Within r²SCAN, the hexagonal Sc3CoAl3Sn2(10-10) surface in No. 189 (12.0 Å thick layer) is found to have a surface energy of 1.1 J/m2. Within MACE-MPA-0 (machine-learned potential), rhombohedral Ba2AgSi in No. 160 is found to have a lowest optical phonon at the zone centre (negative if imaginary) of 60.94 cm⁻¹. F_N (next to 3 Hf, 2 Ti and 1 Zr) in triclinic Hf5ZrTi2N4 in No. 1 (substitution level 1/12) was studied in r²SCAN, where its density of states within about 0.4 eV of the Fermi level equals 0.442 states/eV per atom. the tetragonal V8Ru(101) surface in No. 139 (5.6 Å thick layer) was studied in r²SCAN, where its calculated band gap equals 0.0 eV. cubic Pt3S2O2 in No. 208 was studied in LAK (remark: doubtful), where its density of states within about 0.4 eV of the Fermi level equals 0.782 states/eV per atom. Neutral Al_In (site 1 of 3) in orthorhombic In3Ga4AlAs8 in No. 38 (32-site supercell, all Δμ = 0 relative to the elemental phases) was studied in GGA-PBEsol, where its formation energy equals -0.6 eV. Within r²SCAN, monoclinic FeCuTi4Si4 in No. 8 is found to have a volume of 14 Å³/atom. Within GGA-PBEsol, tetragonal TiAg4 in No. 87 is found to have a lowest optical phonon at the zone centre (negative if imaginary) of 106.9 cm⁻¹. the orthorhombic SrLaAuSTe2(010) surface in No. 63 (21.6 Å thick layer) was studied in r²SCAN, where its surface energy equals 0.6 J/m2. Within HSE, the rhombohedral Cs5AuAs2(11-20) surface in No. 166 (6.1 Å thick layer) is found to have an electron affinity of 1.1 eV. the monoclinic InGa2AlS6(001) surface in No. 15 (6.2 Å thick layer) was studied in HSE, where its calculated band gap equals 3.1 eV. Bi_Cu in stannite copper cadmium tin sulfide (substitution level 1/8) was studied in DFT-LDA (remark: doubtful: it includes the strain energy of another functional's geometry), where its substitution energy equals 2.6 eV. Within HSE, Ti_Hf in tetragonal HfCuGe2 in No. 129 (substitution level 1/8) is found to have a density of states within about 0.4 eV of the Fermi level of 0.316 states/eV per atom. cubic ZrAg2In in No. 225 was studied in GGA-PBEsol, where its elastic constant C44 equals 69.32 GPa and its Poisson's ratio (Hill average) equals 0.382. Lu_Sc in hexagonal RbKSc2S4 in No. 187 (substitution level 1/8) was studied in r²SCAN, where its calculated widest gap near the Fermi level equals 2.184 eV and its calculated gap between filled and empty levels equals 2.184 eV. the rhombohedral Al2B2P3Sb(11-20) surface in No. 160 (3.7 Å thick layer) was studied in r²SCAN, where its electron affinity equals 4.2 eV. Within vdW-DF3-opt1, Cd_Pd (site 1 of 3) in tetragonal Sr2Pd4ZnP3 in No. 115 (substitution level 1/16) is found to have a density of states within about 0.4 eV of the Fermi level of 0.455 states/eV per atom. Within HSE, Zn_Al in tetragonal In3Ga2Al2As7 in No. 119 (substitution level 1/4) is found to have a calculated widest gap near the Fermi level of 0.880 eV and a calculated gap between filled and empty levels of 0.000 eV. Sc substituting for Ti in Ti2NbSi2 in P4/mbm (1 in 12) was studied in r²SCAN-L (remark: doubtful: it includes the strain energy of another functional's geometry), where its substitution energy equals 0.4 eV. Within r²SCAN+rVV10, a neutral B interstitial in Sr2AuIn7 in P4mm (30-atom cell) is found to have a density of states within about 0.4 eV of the Fermi level of 0.289 states/eV per atom. Within N12-SX, N_O (site 2 of 9) in triclinic US2O9 in No. 2 (2.78% N doping) is found to have a calculated gap between filled and empty levels of 3.030 eV, a net spin moment of the cell of 1 μB and a largest spin moment on one atom of 0.533 μB. The (101) surface of Ta4Ir in I4/m (9.0 Å film) was studied in r²SCAN, where its surface energy equals 3.1 J/m2. Within SOGGA, neutral H_i in orthorhombic Cd2Hg2STe3 in No. 25 (32-site supercell, all Δμ = 0 relative to the elemental phases) (remark: doubtful: it includes the strain energy of another functional's geometry) is found to have a formation energy of 0.5 eV. Within GGA-PBEsol, Ca_Ta (7-fold site) in orthorhombic Ta3B4 in No. 71 (substitution level 1/15) is found to have a substitution energy of 2.7 eV. Within r²SCAN, tetragonal CdBe3Te4 in No. 121 is found to have a density of 5.298 g/cm³, a mean distance to the nearest neighbour of 2.506 Å, a lattice constant a of 5.906 Å, a lattice constant c of 11.68 Å and a mean distance from Be to its 4 nearest neighbours of 2.481 Å. An atomically thin sheet of orthorhombic Ge2STe in No. 26 (1 monolayer) was studied in DFT-LDA, where its calculated smallest direct gap equals 1.039 eV. Neutral V_Ga in rhombohedral GaAlS3 in No. 155 (periodic cell with 40 atoms) was studied in r²SCAN, where its mean outward shift of the defect site's first shell of neighbours equals 0.041 Å and its largest shift of a host atom equals 0.346 Å. tetragonal MgIrZn in No. 107 was studied in PET-OMAD-S (machine-learned potential) (remark: without LO-TO splitting), where its highest zone-center phonon frequency equals 309 cm-1. the cubic YbIn3(111) surface in No. 221 (10.5 Å thick layer) was studied in r²SCAN+SOC (remark: doubtful), where its density of states within about 0.2 eV of the Fermi level equals 2.323 states/eV per atom. Within r²SCAN, the orthorhombic WRu6Al5(010) surface in No. 65 (19.0 Å thick layer) is found to have a mean distance to the nearest neighbour of 2.576 Å, a distance between the film's outermost nuclei of 16.97 Å and a shortest distance between two atoms of 2.539 Å. A neutral Zr vacancy (site 1 of 2) in CaSc2Zr3N6 in P-1 (36-atom cell, from the pure elements) was studied in HSE (remark: doubtful: it includes the strain energy of another functional's geometry), where its formation energy equals 5.6 eV. Within HSEsol, a (001) film of Sc6Ag5Sn (about 7 Å thick ({110} on the underlying cubic axes), with Cd for the outermost Ag) is found to have a calculated band gap of 0.0 eV.